Q: What does r2SCAN give for Zr2CoNiGeSb (R3m)?
A: The energy of formation is -0.80 eV per atom.

Task: estimate the r2SCAN+rVV10 result for Td-molybdenum ditelluride.
Answer: net moment 0.00 μB per atom

Q: What does r2SCAN+rVV10 give for Au4SiSe4 (Pban)?
A: The volume is 26.8 Å³ per atom.

Q: What does r2SCAN+U give for Ca2CuTaO6 (P2_1/c)?
A: The net moment is 0.00 μB per atom.

Task: estimate the r2SCAN+rVV10 result for Cu2SiSe3 (Imm2).
Answer: volume 20.4 Å³ per atom

Q: What does r2SCAN give for Tm2SnS5 (Imm2)?
A: The density is 5.04 g/cm³ and the energy above competing phases is 31 meV/atom.

Task: estimate the r2SCAN result for CoSbS (Pbca) (temperature: 900, carriers: electrons, doping: 19).
Answer: ratio of the best axis's peak power factor with electrons at 900 K by AMSET to the worst axis's at that doping 1.3, peak figure of merit with electrons at 900 K for an assumed lattice 1.79, electrons' deformation potential 2.2 eV, electronic permittivity, as AMSET was given it 21.0, static permittivity, as AMSET was given it 26.4 and polar phonon's effective energy 30 meV

Q: What does r2SCAN give for Pd5Au2O8 (C2/m)?
A: The energy of formation is -0.42 eV per atom.

Task: estimate the r2SCAN, from the elastic constants result for YScO3 (yttrium scandate) (P6_3cm).
Answer: longitudinal sound speed of a polycrystal 7.63 km/s, shear sound speed of a polycrystal 4.10 km/s and Debye temperature from the elastic constants 574 K

Q: What does r2SCAN+rVV10 give for CsDySb2Se5 (Pnma)?
A: The volume is 30.4 Å³ per atom.

Task: estimate the r2SCAN result for a (11-21)-oriented Al2Ti2SnGeSiO13 surface (P3) (remark: may be polar).
Answer: surface energy 1.48 J/m²

Q: What does r2SCANh give for chalcopyrite InAlAs2 (I-42d)?
A: The volume is 25.2 Å³ per atom.

Q: What does r2SCAN+rVV10 give for SiPF7 (Pmn21)?
A: The net moment is 0.00 μB per atom.

Task: estimate the r2SCAN+rVV10 result for the (100) surface of PdO2 (Pnma).
Answer: ionization potential 7.50 eV

Q: What does LDA give for U4MoCr (P6/mmm)?
A: The bulk modulus is 213 GPa.

Q: What does r2SCAN+D4 give for AsP (Cmc21) (temperature: 300)?
A: The lattice thermal conductivity in its best direction at 300 K by the Boltzmann equation in r2SCAN is 47.83 W/(m K), the mean lattice thermal conductivity with one isotope of each element at 300 K by the Boltzmann equation in r2SCAN is 24.14 W/(m K), the share of the heat-carrying phonons' scattering that is by four-phonon collisions at 300 K by the Boltzmann equation in r2SCAN is 12.3 %, the free path beyond which half of the heat is carried at 300 K by the Boltzmann equation in r2SCAN is 76.1 nm, the lattice thermal conductivity along a at 300 K by the Boltzmann equation in r2SCAN is 47.83 W/(m K) and the lattice thermal conductivity along b at 300 K by the Boltzmann equation in r2SCAN is 4.13 W/(m K).